crystal  space group  expt.  theory  bulk modulus [GPa]
Ca2CdO3  P-3m1  -  DFT (r2SCAN)  126
Cd4HfSiO8  P2/m  -  MACE-MPA-0 (machine-learned potential)  139
Ga4GeO4  Cmc21  -  SevenNet-l3i5 (machine-learned potential)  64
MgZnSeTe  Cc  -  PET-OMAD-S (machine-learned potential)  46
Ge2CuS3  P-3m1  -  PET-OMAD-S (machine-learned potential)  87
Ga5NAs3P  R3m  -  PET-OMat-S (machine-learned potential)  70
AgAl2Se4  P-42m  -  MACE-MPA-0 (machine-learned potential)  22
ZrSi3CGe3  P3m1  -  PET-OMAD-S (machine-learned potential)  93
powellite (calcium molybdate)  -  bulk modulus = 81.92 GPa (293 K, adiabatic, Hill average from single-crystal elastic constants)  vdW-DF3-opt1  87
K2SnAs2  Ibam  -  DFT (PBEsol)  20
La4Zn3Cu  Pmm2  -  PET-OMat-S (machine-learned potential)  39
Ti5Ir3Ga2  P3m1  -  PET-OMat-S (machine-learned potential)  144
ZrRuFePb  F-43m  -  SevenNet-0 (machine-learned potential)  157
CrRh6Ru  P4/mmm  -  SevenNet-l3i5 (machine-learned potential)  257
IrCu2Al4  Cmmm  -  BEEF-vdW  132
Pt9AuSn2  P4/mmm  -  hybrid DFT (HSE06)  227
Nb15In  Pm-3m  -  PET-OMat-S (machine-learned potential)  159
W5AlN6  P3m1  -  MACE-MPA-0 (machine-learned potential)  198
YOs2Ge2  I4/mmm  -  DFT (PBEsol)  164
Sc3Cu2Li  P4/mmm  -  DFT (PBEsol)  55
In3PAs2  I-4m2  -  DFT (PBEsol)  59
Ti5Ir3  Im-3m  -  DFT (r2SCAN)  210
Sr3CaO4  Pm-3m  -  DFT (r2SCAN)  98
Y2Zn2Cu  C2/m  -  PET-OMat-S (machine-learned potential)  65